First-principles data

Crystal & Symmetry & Method & Formation energy from the elements [eV atom⁻¹] & measured \\
\hline
CaSeO4 & No. 88 & r2SCAN+rVV10 & -1.88 & CaSeO4 (phase not stated): formation enthalpy -1120 kJ/mol \\
Ga2CaBr5Cl & No. 19 & r2SCAN & -1.41 & - \\
PtNaB & No. 55 & r2SCAN & -0.37 & - \\
GaLi3 & No. 194 & r2SCAN & -0.18 & - \\